1. C12H20Cl2CuN4O12 [P-1]: r2SCAN+rVV10 heat of formation -0.14 eV per atom
2. MgHgNiF₆ [P3̄1c]: r2SCAN+U heat of formation -2.57 eV per atom
3. Eu₂MoO₄(AsO₄) [I4̄]: r2SCAN heat of formation -2.60 eV per atom
4. NiRhAuSn [F4̄3m]: r2SCAN heat of formation -0.12 eV per atom
5. Zr₅Au₃S [P6₃/mcm]: r2SCAN heat of formation -0.83 eV per atom
6. NaTl₂AgI₄ [P2/m]: r2SCAN+rVV10 heat of formation -0.77 eV per atom
7. BaSr₂TcO₆ [Pc]: r2SCAN heat of formation -2.57 eV per atom
8. Ba₂CaPd₄Ge₃ [P4̄m2]: r2SCAN heat of formation -0.70 eV per atom